Calculations on gaseous GeHF2Cl (name: chlorodifluorogermane) with PBE0-D3(BJ)//ωB97X-D3(BJ) yield a vertical ionization energy of 12.52 eV. Calculations on gaseous CrO2Cl2 (name: dichlorodioxochromium) with B2GP-PLYP-D3(BJ)//ωB97X-D3(BJ) (remark: not checked against measurements; the double hybrid and the other functionals disagree; spin-contaminated) yield a vertical ionization energy of 14.96 eV, an adiabatic ionisation energy to the rearranged cation of 13.94 eV, a VEA of 1.69 eV, an EA_adiab of 1.48 eV and an E(neutral) − E(anion) at the anion's equilibrium geometry of 1.48 eV. With r²SCAN-D4//ωB97X-D3(BJ), we obtain for gaseous RuCpH(CO) (name: carbonyl(cyclopentadienyl)hydridoruthenium) (remark: not checked against measurements) a vertical ionization energy of 7.61 eV, an adiabatic ionization energy of 7.27 eV, a VEA of 1.19 eV, an EA_adiab of 1.57 eV and an E(neutral) − E(anion) at the anion's equilibrium geometry of 1.85 eV. With PBE0-D3(BJ)//ωB97X-D3(BJ), we obtain for gaseous CCl2I (name: dichloroiodomethyl radical) (remark: not checked against measurements) a vertical ionization energy of 8.13 eV, a VEA of 0.88 eV, an EA_adiab of 2.01 eV and an E(neutral) − E(anion) at the anion's equilibrium geometry of 3.02 eV. Calculations on gaseous c-C4H6F2 (name: 1,1-difluorocyclobutane) with r²SCAN-D4//ωB97X-D3(BJ) (remark: this method's mean absolute error is over its lab check's limit) yield a vertical ionization energy of 10.85 eV. With PBE0-D3(BJ)//ωB97X-D3(BJ), we obtain for gaseous CoCp(N2) (name: (cyclopentadienyl)(dinitrogen)cobalt) a vertical ionization energy of 6.97 eV. Calculations on gaseous PH2(NHtBu) (name: (tert-butylamino)phosphine) with r²SCAN-D4//ωB97X-D3(BJ) (remark: not checked against measurements) yield a vertical ionization energy of 8.68 eV and an adiabatic ionization energy of 7.63 eV. With PBE0-D3(BJ)//ωB97X-D3(BJ), we obtain for gaseous MoCp2Cl (name: chlorobis(cyclopentadienyl)molybdenum) (remark: not checked against measurements) a vertical ionization energy of 6.30 eV, a VEA of 0.64 eV, an EA_adiab of 1.03 eV and an E(neutral) − E(anion) at the anion's equilibrium geometry of 1.29 eV.